[PBE0-D3(BJ)//ωB97X-D3(BJ)] gas-phase dissociative electron attachment e⁻ + Al(iBu) → Al + iBu⁻ (remark: not checked against measurements): 0 K thermochemical threshold energy = 2.76 eV
[PBE0-D3(BJ)//ωB97X-D3(BJ)] the gas-phase dissociative ionization e⁻ + MoCl2(OH) → MoCl(OH) + Cl⁺ + 2 e⁻ (remark: not checked against measurements): 0 K thermochemical threshold energy = 17.13 eV
[r²SCAN-D4//ωB97X-D3(BJ)] gas-phase dissociative electron attachment e⁻ + Ta(NtBu)(NH2)2 → Ta(NtBu)(NH2) + NH2⁻ (remark: not checked against measurements): 0 K thermochemical threshold energy = 4.01 eV
[B2GP-PLYP-D3(BJ)//ωB97X-D3(BJ)] gas-phase dissociative electron attachment e⁻ + TiF2(NMe2) → TiF(NMe2) + F⁻ (remark: not checked against measurements): 0 K thermochemical threshold energy = 3.21 eV
[PBE0-D3(BJ)//ωB97X-D3(BJ)] dissociative electron capture by gaseous CF3CH2CH3 to form the CF3CH2⁻ anion and neutral CH3, parent molecule: 1,1,1-trifluoropropane (remark: not checked against measurements): 0 K thermochemical threshold energy = 2.56 eV
[r²SCAN-D4//ωB97X-D3(BJ)] the gas-phase dissociative ionization e⁻ + Rh(thd)(CO) → Rh(thd)⁺ + CO + 2 e⁻, thd: 2,2,6,6-tetramethyl-3,5-heptanedionato (remark: not checked against measurements): 0 K thermochemical threshold energy = 9.23 eV
[B2GP-PLYP-D3(BJ)//ωB97X-D3(BJ)] gas-phase dissociative ionization e⁻ + ZnMe(CH2SiMe3) → ZnMe + CH2SiMe3⁺ (rearranged) + 2 e⁻ (remark: not checked against measurements): 0 K thermochemical threshold energy = 9.62 eV
[CCSD(T)//ωB97X-D3(BJ)] the gas-phase dissociative ionization e⁻ + SeCl → Se⁺ + Cl + 2 e⁻ (remark: not checked against measurements): 0 K thermochemical threshold energy = 12.19 eV